First-principles data

(110) CdAg2SiS2Se2 surface (space group Fmm2), 14.1-Å-thick slab | optPBE-vdW | IP: 5.97 eV